Computed values

| Formula | System | Method | Remark | Result |
|---|---|---|---|---|
| isolated neutral Ti–Bi diatomic system | lowest-lying state found, central collision (b = 0), energy in the centre-of-mass frame | scalar-relativistic CCSD(T) | not checked against measurements; lacks spin-orbit coupling, which matters here; a point of its curve is missing | distance of closest approach r$_0$ at E = 3 eV 1.940 Å; distance of closest approach r$_0$ at E = 10 eV 1.731 Å |
| surface obtained by adding 8.9 F atoms per nm² to bare Al(110) | recoil ejection of AlF from the surface, AlF kicked as a unit along the outward surface normal, shared ligands included, bound by 7 Al-Al and 1 F-Al bonds, Al 4.31 Å below the topmost atom, 0.90 nm² supercell, T = 0 K, one 6.032 eV recoil trajectory | r²SCAN molecular dynamics | - | magnetic moment summed over the atomic spheres of the AlF at 592.42 fs 0.00 μB; magnetic moment summed over the atomic spheres of the AlF at 621.84 fs 0.00 μB |